crystal, symmetry, case, theory, wave-like tunneling fraction of the lattice thermal conductivity at room temperature from the Boltzmann transport equation in r2SCAN with the mass of one element altered [%], "four-phonon contribution to the total scattering rate of heat-carrying phonons at room temperature with one element's mass modified (BTE, r2SCAN) [%]", "κ-weighted median phonon MFP at room temperature with mass substitution on one element (Boltzmann transport, r2SCAN meta-GGA) [nm]", lattice thermal conductivity along the a axis at room temperature from the Boltzmann transport equation in r2SCAN with the atomic mass of one element changed [W/(m K)], "b-axis lattice thermal conductivity at room temperature (BTE, r2SCAN) with the atomic mass of one element changed [W/(m K)]", "κph ∥ c (300 K, phonon BTE, DFT-r2SCAN, modified mass for one element) [W/(m K)]"
Sr-åkermanite (distrontium magnesium disilicate), P-42₁m, "temperature: 300, mass of: Sr, mass: 124.9", "Boltzmann equation in r²SCAN, with Sr's mass set to 124.9", 17.46, 9.2, 29.6, 2.86, 2.86, 1.93